1. monoclinic CsK2Bi2Ta3O12 [C2/m]: DFT (r2SCAN) formation enthalpy -2.4 eV atom⁻¹
2. Ca4Ni11FeO16 [P1]: r²SCAN+U net spin moment 0.0 μB/atom
3. monoclinic Ag4Hg4V3O12(AsO4) [P2]: hybrid DFT (HSE06) computed energy band gap 2.6 eV
4. hexagonal NaCu5 [P6/mmm]: DFT (r2SCAN) bulk elastic modulus 97 GPa
5. cubic Cd(ClO4)2 [Pa-3]: hybrid DFT (HSE06) computed smallest direct gap 5.28 eV, ρ 3.31 g/cm3, decomposition energy ΔE_d (compound minus competing phases) 232 meV per atom
6. Ge2NbF9 [P-3c1], (01-13) surface: r²SCAN+rVV10 (remark: perhaps lowered by a distortion) E_surf 0.2 J m⁻²
7. NaTaN2 [R-3m]: DFT (r2SCAN) ρ 8.10 g/cm3, decomposition energy ΔE_d (compound minus competing phases) -166 meV per atom, cohesive energy of the solid 5.77 eV atom⁻¹
8. Co2NiGa3 [P-3m1]: DFT (r2SCAN) shear modulus 80 GPa, elastic modulus (E) 209 GPa
9. orthorhombic LiPt5Cu3(031) surface [Pmmm]: DFT (r2SCAN) workfunction 5.1 eV
10. half-Heusler ZrCoBi: DFT (r2SCAN) ρ 10.09 g/cm3, decomposition energy ΔE_d (compound minus competing phases) -94 meV per atom, cohesive energy of the solid 4.65 eV atom⁻¹
11. monoclinic RhTi2Te4(001) surface [C2/m]: DFT (r2SCAN) E_surf 0.3 J m⁻²
12. tetragonal Sn(SO4)F2 [P4/n]: G₀W₀@r²SCAN one-shot GW band gap 8.58 eV
13. YScZrPbB3N [P-6m2]: DFT (PBEsol) mean atomic volume 14 Å3/atom
14. orthorhombic Ca5Sn2Te8 [Immm]: DFT (r2SCAN) shear modulus 21 GPa, elastic modulus (E) 52 GPa
15. V2P [Pnma], (001) surface: DFT (r2SCAN) workfunction 4.5 eV
16. hexagonal LiY8Cu3P4O8 [P6_3mc]: DFT (r2SCAN) ρ 5.25 g/cm3, decomposition energy ΔE_d (compound minus competing phases) 37 meV per atom, cohesive energy of the solid 6.05 eV atom⁻¹